Crystal	Space group	Case	Theory	Remark	Energy of H2's fragments side by side in RPBE [eV]
Sc2Ni12P7	P-6	(12-31) surface	RPBE	on the NiP2 side of (12−31), next to Ni and Sc	0.02
(20-1)-oriented monoclinic Hf2 Sb3 Te1 surface	Cm	-	RPBE	on the Sb side of (20−1), next to Hf and Sb	0.71
(0001)-oriented D024 HfPd<sub>3</sub> surface	P6<sub>3</sub>/mmc	-	RPBE	on the second side of (0001), next to Hf and Pd	-0.50